We ran r2SCAN on CaMoB3 in P21/m and found that its formation energy is -0.44 eV/atom.
We ran r2SCAN on PdYGe<sub>2</sub> in No. 63 and found that its absorption of a small sphere in water (400 to 700 nm) is 17 μm²/μm³ and its absorption of a small sphere in water (700 to 1350 nm) is 6.2 μm²/μm³.
When PdCuCl<sub>4</sub> in No. 12 is calculated with r²SCAN+U+rVV10, the mean Bader basin volume (Cu) is 13.6 Å³, the mean Bader basin volume (Pd) is 19.3 Å³ and the mean Bader basin volume (Cl) is 27.6 Å³.
When pyrite-type OsO<sub>2</sub> is calculated with r2SCAN, the bulk modulus is 341 GPa.
When Hg<sub>2</sub>AsCl in No. 51 is calculated with r²SCAN+rVV10, the electron mass within layers is 0.085 m_e, the electron density of states mass is 0.14 m_e, the effective density of conduction states at 300 K is 1.3e+18 per cm³, the distance to the next conduction band is 1.10 eV, the hole mass is 0.34 m_e and the hole mass within layers is 0.25 m_e.
When Bi2Sn2S5 in P-3m1 is calculated with r²SCAN+rVV10, the elastic constant (C11) is 94.7 GPa, the elastic constant (C12) is 28.0 GPa, the elastic constant (C13) is 25.3 GPa, the elastic constant (C33) is 47.0 GPa, the elastic constant (C44) is 23.9 GPa and the elastic constant (C14) is -11.7 GPa.
We ran r2SCAN on NbMnRuAl in F-43m and found that its reflectance (450 nm) is 46 %, its reflectance (550 nm) is 53 %, its reflectance (633 nm) is 51 % and its reflectance (650 nm) is 51 %.
We ran r²SCAN+rVV10 on NpSb in No. 123 and found that its mean Bader basin volume (Np) is 23.8 Å³ and its mean Bader basin volume (Sb) is 31.2 Å³.
We ran r2SCAN on cubic SnBaF₆ in #225 and found that its volume is 23.7 Å³/atom.
When Ca<sub>8</sub>As<sub>5</sub>Br in No. 82 is calculated with r²SCAN+rVV10, the calculated band gap is 1.84 eV.
We ran r2SCAN on 237Np Mössbauer spectroscopy of Ra<sub>2</sub>NpO<sub>10</sub>P<sub>2</sub> in No. 12 and found that its isomer shift against NpAl2 (Np) is -50 mm/s.
When Ru<sub>5</sub>Sc<sub>6</sub>Sb in No. 71 is calculated with r2SCAN, the field gradient Vzz (Sb) is -2.17 ×10²¹ V/m², the field gradient's asymmetry (Sb) is 0.67, the quadrupole coupling size (Sb) is 28.5 MHz and the highest NQR line (Sb) is 7.95 MHz.
When NbCs<sub>2</sub>I<sub>4</sub>Br<sub>2</sub> in No. 139 is calculated with r²SCAN+rVV10 shifted to the HSE06 gap, the calculated onset above band gap is 1.17 eV, the onset of direct absorption at 10 per μm is 2.79 eV, the direct absorption at 589 nm is 0.11 per μm and the efficiency of an ideal solar cell 0.5 μm thick by direct absorption is 7.6 %.
We ran r²SCAN+rVV10 on SnInCa<sub>4</sub>P<sub>2</sub> in No. 38 and found that its plasma frequency is 2.41 eV, its rms Fermi velocity is 5.03 ×10⁵ m/s, its resistivity times mean free path is 47.0 ×10⁻¹⁶ Ω m², its lowest plasma frequency is 0.58 eV, its highest plasma frequency is 3.60 eV and its resistivity times mean free path along best axis is 26.3 ×10⁻¹⁶ Ω m².
We ran r2SCAN on AlCuMg<sub>2</sub> in No. 99 and found that its states at the Fermi level is 0.33 per eV per atom.
When Y<sub>6</sub>CP<sub>2</sub>Se<sub>3</sub> in No. 12 is calculated with r2SCAN, the mean Bader charge (Y) is 1.80 e, the mean Bader charge (C) is -2.37 e, the mean Bader charge (P) is -2.00 e and the mean Bader charge (Se) is -1.48 e.
We ran r²SCAN shifted to the HSE06 gap on RhPTe in P213 and found that its refractive index at long wavelengths is 4.26, its electronic permittivity is 18.1, its refractive index at 589 nm is 6.10, its onset of direct absorption at 1 per μm is 1.69 eV, its calculated onset above band gap is 0.43 eV and its onset of direct absorption at 10 per μm is 2.03 eV.
When OsDyBa<sub>2</sub>O<sub>6</sub> in No. 225 is calculated with r2SCAN (remark: 4f levels left out), the energy above hull is 0.0 meV/atom, the density is 8.19 g/cm³, the net moment without 4f moments is 0.00 μB per formula unit and the formation energy with spin-orbit coupling is -2.779 eV/atom.
When BaH2P2O6·2H2O in C2221 is calculated with r2SCAN, the mean Bader charge (Ba) is 1.73 e, the mean Bader charge (H) is 0.63 e, the mean Bader charge (P) is 3.03 e and the mean Bader charge (O) is -1.45 e.
When Sn<sub>2</sub>Ni<sub>2</sub>ScLa in No. 164 is calculated with r2SCAN, the electrons per atom (filled shells, Ni 3d) is 8.9, the band centre from the Fermi level (filled shells, Ni 3d) is -1.68 eV, the electrons per atom (filled shells, Sn 5s) is 1.4, the band centre from the Fermi level (filled shells, Sn 5s) is -7.74 eV, the electrons per atom (filled shells, Sn 5p) is 3.2 and the band centre from the Fermi level (filled shells, Sn 5p) is -2.54 eV.
When Sn<sub>8</sub>CoCa<sub>4</sub> in No. 25 is calculated with r2SCAN, the width of hyperbolic range is 0.00 eV and the mean interband ε2 from 800 to 2500 nm is 55.
We ran r2SCAN on Au<sub>4</sub>Sr<sub>3</sub>Ge<sub>4</sub> in No. 71 and found that its volume is 23.8 Å³/atom.
We ran r2SCAN on Zn<sub>2</sub>Rh<sub>2</sub>Mg in No. 127 and found that its unscreened plasma energy of free electrons is 3.13 eV, its least unscreened plasma energy over polarisations is 2.70 eV, its lowest plasmon is 15.08 eV, its plasmonic quality −ε1/ε2 at 633 nm is 0.20, its sunlight absorbed by an opaque piece is 41 % and its daylight through a 10 nm film is 30 %.
When BaPdI<sub>4</sub>O<sub>12</sub> in No. 1 is calculated with r2SCAN, the electron density of states mass is 8.4 m_e, the effective density of conduction states at 300 K is 6.1e+20 per cm³, the distance to the next conduction band is 0.71 eV, the hole mass is 14 m_e, the hole density of states mass is 11 m_e and the effective density of valence states at 300 K is 9.3e+20 per cm³.
We ran r2SCAN on Na4Al3Ge3O12Cl in P-43n and found that its field gradient Vzz (Na) is -0.112 ×10²¹ V/m², its field gradient's asymmetry (Na) is 0.00, its quadrupole coupling size (Na) is 0.282 MHz, its highest NQR line (Na) is 0.141 MHz, its field gradient Vzz (Al) is -0.089 ×10²¹ V/m² and its field gradient's asymmetry (Al) is 0.00.
We ran r²SCAN+rVV10 on Th<sub>3</sub>GeSe<sub>2</sub> in No. 71 and found that its states at Fermi level with spin-orbit coupling is 0.64 per eV per atom.
When AlGa<sub>6</sub> in No. 125 is calculated with r2SCAN, the mean Bader charge (Ga) is -0.12 e and the mean Bader charge (Al) is 0.73 e.
When MoY<sub>3</sub>O<sub>6</sub> in No. 148 is calculated with r²SCAN+U, the shear modulus is 60.8 GPa, the Young's modulus is 162 GPa, the Poisson ratio is 0.33, the density is 5.35 g/cm³, the hydrostatic bulk modulus is 159 GPa and the universal anisotropy index is 0.29.
We ran HSE06 on Cu<sub>5</sub>Sr<sub>2</sub>F<sub>14</sub> in No. 15 and found that its calculated least direct gap is 4.51 eV.
When C11H11NO4 in P-1 is calculated with HSE06, the calculated band gap is 2.99 eV.
When SrAu4Sn in F-43m is calculated with r2SCAN, the calculated band gap with spin-orbit coupling is 0.00 eV.
When MoHoC<sub>2</sub> in No. 62 is calculated with r2SCAN (remark: metallic, and in good metals electrons carry most of the heat), the bulk over shear modulus is 1.83, the longitudinal sound speed is 6.30 km/s, the transverse sound speed is 3.55 km/s, the mean sound speed is 3.94 km/s, the Debye temperature is 502 K and the minimum lattice thermal conductivity is 1.4 W/(m K).